DFT results

DFT-HSE06 run on chalcopyrite CuBSe₂ finished: lattice contribution to the thermal conductivity at 300 K, maximum over all directions (Boltzmann transport, HSE06) = 7.06 W/mK
DFT-HSE06 run on tetragonal Li₂InAlTe₄ in I-4, No. 82 finished: lattice contribution to the thermal conductivity at 300 K, maximum over all directions (Boltzmann transport, HSE06) = 6.48 W/mK
DFT-HSE06 run on monoclinic Mg₂HgSe₃ in Cc, No. 9, temperature: 300 finished: lattice contribution to the thermal conductivity at 300 K, maximum over all directions (Boltzmann transport, HSE06) = 2.10 W/mK, directionally averaged lattice thermal conductivity κL of the isotopically pure crystal at 300 K from the HSE06 phonon BTE = 1.87 W/mK, 4ph share of the total scattering rate of heat-carrying phonons at 300 K (HSE06 phonon BTE) = 22.9 %, phonon MFP at 50% of cumulative κL at 300 K from the HSE06 Boltzmann transport equation = 85.2 nm, κph(300 K) along a from HSE06 Boltzmann transport calculations = 1.96 W/mK, phononic thermal conductivity κph parallel to the crystallographic b axis at 300 K from the BTE at the HSE06 level = 1.58 W/mK
DFT-HSE06 run on tetragonal BeCdGe₂As₄ in I-42m, No. 121 finished: lattice contribution to the thermal conductivity at 300 K, maximum over all directions (Boltzmann transport, HSE06) = 19.20 W/mK